First-principles data

According to DFT-r2SCAN, a neutral Al$_{\mathrm{Mg}}$ center in tetragonal MgGa$_{2}$Al$_{2}$ in #139 (45-atom cell) (remark: doubtful) has a density of states within about 0.4 eV of the Fermi level of 0.260 states/eV per atom.
According to DFT-PBEsol, Au substituting for Pt (next to 6 Y) in Y6Pt13Ga4 in Im-3m (1 in 26) has a density of states within about 0.4 eV of the Fermi level of 0.406 states/eV per atom.
At the DFT (LDA) level, a neutral He interstitial in RbTlC2O6 in R-3 (40-atom cell, from the pure elements) (remark: doubtful: it includes the strain energy of another functional's geometry) shows a defect formation energy of 0.01 eV.
According to PET-MAD-S 1.6 (machine-learned potential), a Ba$_{\mathrm{La}}$ center in rhombohedral Mg$_{9}$LaY$_{2}$ in #166 (1 in 4) has a substitution energy of 0.14 eV.